DFT results

With a mean-field microkinetic model on optB88-vdW//rev-vdW-DF2 (worse than guessing on published processes), we obtain for CoSi₂-on-CoSi₂(111) thermal ALD (Si termination, Co(iPr-amd)2 first, SiH₃Cl second) (doses: 10 Pa for 2 s then 100 Pa for 10 s, with 5 s purges, iPr-amd: N,N'-diisopropylacetamidinate) (remark: this model missed its lab check; growth from the precursor alone may be false; the precursor already loosens a ligand as it lands; the model has no sink for the precursor's carbon, so any that stays limits growth; some by-products' volatility is assumed; saturation is unsure, as dense layers rebuild the surface; no growth of CoSi2, with solid SiC favoured; that may be false, as this functional puts deposition too far uphill; not yet steady) a net per-cycle Co growth at 100 °C of 0.0054 atoms/nm² and a net per-cycle Si growth at 100 °C of 0.011 atoms/nm².
With a mean-field microkinetic model on RPBE//rev-vdW-DF2 (worse than guessing on published processes), we obtain for thermal ALD of CoSi on Co/Si-terminated CoSi(100) using Co(CO)₃(NO) and then SiH₃Cl (doses: 10 Pa for 2 s then 100 Pa for 10 s, with 5 s purges) (remark: this model missed its lab check; growth from the precursor alone may be false; the model has no sink for the precursor's carbon, so any that stays limits growth; some by-products' volatility is assumed; saturation is unsure, as dense layers rebuild the surface; self-limited growth, off the film's composition, with solid SiO2 favoured; growth that counts as self-limited may still rise with the dose) a net per-cycle Co growth at 300 °C of 0.89 atoms/nm², a net per-cycle Si growth at 300 °C of 1.8 atoms/nm², a net per-cycle Co growth at 400 °C of 1.1 atoms/nm² and a net per-cycle Si growth at 400 °C of 2.2 atoms/nm².